LiScMo2O8 (P-3m1) | r²SCAN | electronic permittivity: 3.59 | lowest optical vibration at Γ: -35 cm⁻¹ | highest vibration at Γ, with the longitudinal shift: 1019 cm⁻¹
PdP₄S₃ (#217) | r²SCAN | electronic permittivity: 5.11
CaPb2S3 (P-3m1) | r²SCAN | electronic permittivity: 8.36 | lowest optical vibration at Γ: 43 cm⁻¹ | highest vibration at Γ, with the longitudinal shift: 301 cm⁻¹ | mean frequency of the polar vibrations: 74 cm⁻¹
MgMoO₄ (magnesium molybdate) (#63) | DFT-LDA | electronic permittivity: 3.50 | lowest optical vibration at Γ: 111 cm⁻¹ | highest vibration at Γ, with the longitudinal shift: 1007 cm⁻¹
MoO₃ (molybdic anhydride) (#46) | r²SCAN | electronic permittivity: 5.48; vs experiment: MoO3 (Pnma): electronic permittivity = 5.31
NaBiTi₂O₆ (BNT) (#146) | HSE | electronic permittivity: 5.33 | lowest optical vibration at Γ: 80 cm⁻¹ | highest vibration at Γ, with the longitudinal shift: 853 cm⁻¹
Be(N₃)Cl (#13) | r²SCAN | electronic permittivity: 2.82 | lowest optical vibration at Γ: 37 cm⁻¹ | highest vibration at Γ, with the longitudinal shift: 2446 cm⁻¹ | total width of the hyperbolic ranges: 426 cm⁻¹ | lowest polar vibration: 227 cm⁻¹
K₃NaV₂O₇ (#12) | r²SCAN | electronic permittivity: 2.86
CsWO₂F₃ (#74) | r²SCAN | electronic permittivity: 2.43 | lowest optical vibration at Γ: -41 cm⁻¹ | highest vibration at Γ, with the longitudinal shift: 1023 cm⁻¹
nitratine (nitrate of soda) | r²SCAN | electronic permittivity: 2.21 | lowest optical vibration: 64 cm⁻¹ | highest vibration at Γ, with the longitudinal shift: 1487 cm⁻¹ | polar coupling factor 1/ε∞ − 1/ε0: 0.264
AgBiO₂ (#11) | r²SCAN | electronic permittivity: 5.72 | lowest optical vibration at Γ: 56 cm⁻¹ | highest vibration at Γ, with the longitudinal shift: 627 cm⁻¹ | mean frequency of the polar vibrations: 94 cm⁻¹
CsTlF₄ (#123) | r²SCAN | electronic permittivity: 2.37 | lowest optical vibration at Γ: -30 cm⁻¹ | highest vibration at Γ, with the longitudinal shift: 515 cm⁻¹